| Crystal | Symmetry | Case | Theory | Remark | Result |
|---|---|---|---|---|---|
| SbI3 | P6_3 | ε_[11-20] = -1.2%, uniaxial | rev-vdW-DF2 | - | hole eff. mass (directional harmonic avg.) 3.706 m₀; elastic strain energy 0.433 meV atom⁻¹; applied uniaxial stress (σ > 0 for tension) -0.262 GPa |
| Ni2Hf3Si3 | Cmcm | under biaxial strain of +2.4% in the (100) plane | PBEsol | - | N(E) within ~0.4 eV of E_F 0.498 states/eV per atom; elastic strain energy 15.13 meV atom⁻¹; average in-plane normal stress (+ tensile, − compressive) 6.676 GPa |
| ZnPbO2 | P4/nmm | under biaxial strain of +3% in the (001) plane | PBE+D3(BJ) | - | conduction-band effective mass 0.21 m₀ |
| Al4P2AsSb | P-42m | - | GW (G0W0@PBEsol) | - | theoretical VBM–CBM gap 1.19 eV |
| WC-type NbN | P-6m2 | under an applied pressure of 12 GPa | PBEsol | without LO-TO splitting | highest Γ-point phonon frequency 589 cm^-1 |
| CaZn3O4 | R3m | - | rigid-ion Morse (force field) | - | volume per atom 13.2 Å^3/atom |
| Ni3TiGeSi3 | Pm | +4.5% biaxial (001) strain at constant perpendicular cell length | PBE | - | theoretical VBM–CBM gap 0.00 eV |
| VI2 | P-3m1 | - | r2SCANh | - | theoretical VBM–CBM gap 3.05 eV |